Calculated properties

diffusion of subsurface H toward the stepped Rh(211) surface, H loading 15.5 atoms/nm² (11 per cell), one atom—the most weakly bound—moving from its preferred site 2.15–4.3 Å deep to its preferred site ≤ 2.15 Å deep, rest of the layer on the surface, without tunneling
functional: RPBE + harmonic transition-state theory on rescaled rev-vdW-DF2 geometries and vibrations
remark: not checked against measurements
rate constant at 200 °C expressed as log₁₀(k/s⁻¹): 8.3
rate constant at 300 °C expressed as log₁₀(k/s⁻¹): 9.0
rate constant at 400 °C expressed as log₁₀(k/s⁻¹): 9.6